Calculated properties

LC-ωPBE-D3(BJ)/SMD//B3LYP-D4 run on breaking of the Hf–O bond in the HfO₂ model compound Hf(OH)₃-OHf(OH)₃ by ethanoic acid under aqueous conditions, extra explicit waters: 3, etchant: 1 M, path: new group binds to the metal first (remark: this method missed its lab check; the change with temperature is unreliable; the metal has fewer neighbors than in many solids, so may react far more easily than its film; the metal may hold too few waters; ωB97M-V's barriers on metals are below measured ones; forms with a further bridge, which can be much lower, were left out) finished: log10 of the pseudo-first-order Eyring rate constant per bond in s⁻¹ at 80 °C and 1 mol/L etchant = 4.5
r²SCAN-D4/SMD//B3LYP-D4 run on hydrolytic B-O cleavage of BF₂-OSi(OH)₃ (a cluster representing borosilicate glass) by aqueous acid (H₃O⁺), 3 additional explicit H₂O, etchant at 1 mol L⁻¹, associative reaction path (remark: this method missed its lab check; the change with temperature is unreliable; rough, as its top isn't a saddle; a lower path may exist; probably too high, as the hydronium must stay beside the bond) finished: log10 of the pseudo-first-order Eyring rate constant per bond in s⁻¹ at 80 °C and 1 mol/L etchant = 5.1, log10 of the pseudo-first-order Eyring rate constant per bond in s⁻¹ at 160 °C and 1 mol/L etchant = 4.7
ωB97M-V/C-PCM//B3LYP-D4 run on Si–Si bond oxidation by H₂O₂ in water at a SiF₂-Si edge site of the H-capped Si10 cage cluster modeling Si(100), with 3 extra water molecules treated explicitly, 1 mol L⁻¹ etchant, oxidation via a multistep mechanism (remark: this method missed its lab check; the change with temperature is unreliable) finished: log10 of the pseudo-first-order Eyring rate constant per bond in s⁻¹ at 80 °C and 1 mol/L etchant = 1.2
ωB97M-V/C-PCM//B3LYP-D4 run on Si–Cl bond cleavage by OH⁻ in aqueous solution in the Si(OSiH₃)₃-Cl cluster model of SiO₂ with residual Cl, 3 more waters included explicitly, 1 mol dm⁻³ etchant, proceeds directly with no adduct (remark: this method missed its lab check; the change with temperature is unreliable) finished: log10 of the pseudo-first-order Eyring rate constant per bond in s⁻¹ at 80 °C and 1 mol/L etchant = 4.2
ωB97M-V/C-PCM//B3LYP-D4 run on the aqueous cleavage of the Ga-P bond of Ga(OH)2(H2O)-PH2 (a cluster model of GaP) by HF2⁻, 3 further explicit waters, etchant at 1 mol/L, a path on which the metal first binds the new group (remark: this method missed its lab check; the change with temperature is unreliable; the metal has fewer neighbors than in many solids, so may react far more easily than its film; the metal may hold too few waters; ωB97M-V's barriers on metals are below measured ones) finished: log10 of the pseudo-first-order Eyring rate constant per bond in s⁻¹ at 80 °C and 1 mol/L etchant = 0.1
ωB97M-V/C-PCM//B3LYP-D4 run on the aqueous cleavage of the Si-N bond of Si(NHSiH3)3-NH2 (a cluster model of silicon nitride) by water (helped by acetic acid), 3 further explicit waters, etchant at 1 mol/L, associative path (remark: this method missed its lab check; the change with temperature is unreliable; ωB97M-V's Si-N barriers are far below those from measured etch rates) finished: log10 of the pseudo-first-order Eyring rate constant per bond in s⁻¹ at 80 °C and 1 mol/L etchant = 3.9
DLPNO-CCSD(T)/CBS//B3LYP-D4 plus ωB97M-V/SMD solvation run on the aqueous cleavage of the B-O bond of [B(OH)3-OH]⁻ by HF, 3 further explicit waters, etchant at 1 mol/L, dissociative path (remark: this method missed its lab check; the change with temperature is unreliable) finished: log10 of the pseudo-first-order Eyring rate constant per bond in s⁻¹ at 80 °C and 1 mol/L etchant = 8.9
r²SCAN-D4/SMD//B3LYP-D4 run on neutral hydrolysis of the Ge–H bond of SiGe in aqueous media (cluster model: GeH(SiH₃)F–H), 3 additional explicit water molecules, pure water, associative mechanism (remark: this method missed its lab check; the change with temperature is unreliable; ωB97M-V's barriers for Ge and SiGe are far above those from measured etch rates) finished: log10 k (Eyring, per bond, k in s⁻¹, 80 °C, pure water) = -4.9, log10 k (Eyring, per bond, k in s⁻¹, 160 °C, pure water) = -3.1